First-principles data

clean (110) surface of tungsten, HfI4 adsorbed on a full inhibitor layer of acetic acid (bound by AcOH → C2H3O2* + ½ H2; 7.4 per nm²), surface cell area 1.48 nm²
functional: r²SCAN+rVV10
nearest-neighbor distance from the molecule's I to inhibitor H: 3.29 Å
Hf height of the precursor above the pristine layer's top heavy atom: 4.2 Å
net Bader charge of the adsorbed molecule: -0.11 e

clean (111) surface of copper, SiH2I2 adsorbed on a full inhibitor layer of aniline (bound by aniline → C6H6N* + ½ H2; 5.4 per nm²), surface cell area 1.48 nm²
functional: r²SCAN+rVV10
nearest-neighbor distance from the molecule's I to inhibitor H: 3.20 Å
Si height of the precursor above the pristine layer's top heavy atom: 3.0 Å
net Bader charge of the adsorbed molecule: 0.01 e

bare Ru(0001), HfI4 adsorbed on a full inhibitor layer of butanethiol (bound by BuSH → C4H9S* + ½ H2; 5.7 per nm²), less one molecule per cell,, 1.57 nm² cell
functional: r²SCAN+rVV10
remark: it binds more strongly between the inhibitors
nearest-neighbor distance from the molecule's I to inhibitor H: 2.98 Å
Hf height of the precursor above the pristine layer's top heavy atom: 1.0 Å
net Bader charge of the adsorbed molecule: -0.03 e